Calculated properties

According to GGA-PBEsol, tetragonal Ga₂SeS₄ (I4/m, tetragonal) has a volume per atom of 21.2 Å³/atom.
At the r2SCAN meta-GGA level, tetragonal TaMoO₄ (I4₁md, tetragonal) shows a volume per atom of 11.4 Å³/atom.
According to BLYP, monoclinic LaGaTeSe (Pm, monoclinic) has a volume per atom of 30.9 Å³/atom.
At the GGA-PBEsol level, Fe4CoGa (P4/mmm) shows a volume per atom of 11.3 Å³/atom.
At the MACE-MPA-0 (machine-learned potential) level, CrIr2Rh (I-4m2) shows a volume per atom of 13.9 Å³/atom.
According to GGA-PBEsol, rhombohedral Ba₂AuS₂Br (R3̄m, rhombohedral) has a volume per atom of 36.7 Å³/atom.
At the r2SCAN meta-GGA level, rhombohedral Ba₃LaY₃O₉ (R3, rhombohedral) shows a volume per atom of 17.8 Å³/atom.
At the r2SCAN meta-GGA level, orthorhombic Ta₂NbWCo₂ (Fmm2, orthorhombic) shows a volume per atom of 15.0 Å³/atom.
At the GGA-PBEsol level, tetragonal RuNi₄Al₅ (P4/mmm, tetragonal) shows a volume per atom of 12.1 Å³/atom.
At the HSE06 hybrid DFT level, tetragonal MgCoSn (P4/nmm, tetragonal) (remark: doubtful) shows a volume per atom of 19.4 Å³/atom.
At the GGA-PBEsol level, monoclinic Sn₃Si₃C₄Ge₂ (Cm, monoclinic) shows a volume per atom of 16.4 Å³/atom.
At the r2SCAN+D3(BJ) level, HfSe5 (Cmcm) shows a volume per atom of 26.0 Å³/atom.
According to GGA-PBEsol, monoclinic Y₄In₂O (P2₁/m, monoclinic) has a volume per atom of 25.4 Å³/atom.
According to r2SCAN meta-GGA, BaTiSn2O6 (P4mm) (remark: doubtful: the cell may not be fully relaxed) has a volume per atom of 13.3 Å³/atom.
According to r2SCAN+SOC, La5Se4S (I4/mmm) has a volume per atom of 27.9 Å³/atom.
At the SevenNet-l3i5 (machine-learned potential) level, orthorhombic ZrCoSi (Cmcm, orthorhombic) shows a volume per atom of 14.9 Å³/atom.
At the r2SCAN meta-GGA level, BaAlP2O8 (P-3m1) shows a volume per atom of 13.5 Å³/atom.
At the GGA-PBEsol level, rhombohedral HfZrTi₂N₄ (R3̄m, rhombohedral) shows a volume per atom of 10.5 Å³/atom.
According to r2SCAN meta-GGA, Y2Pd12BiSb (I4/mmm) has a volume per atom of 17.0 Å³/atom.
At the r2SCAN meta-GGA level, monoclinic Rb₃KGa₄H₄ (Pm, monoclinic) shows a volume per atom of 23.5 Å³/atom.
At the PET-OMAD-S (machine-learned potential) level, rhombohedral NaSrPb₃B₃N₆ (R3̄m, rhombohedral) shows a volume per atom of 15.1 Å³/atom.
At the GGA-PBEsol level, rhombohedral Ba₃Fe₂O₈ (R3̄m, rhombohedral) shows a volume per atom of 15.1 Å³/atom.
At the GGA-PBEsol level, trigonal GaBP₂ (P3m1, trigonal) shows a volume per atom of 15.6 Å³/atom.
According to SevenNet-l3i5 (machine-learned potential), rhombohedral PtNi₂Si₃ (R3m, rhombohedral) has a volume per atom of 13.9 Å³/atom.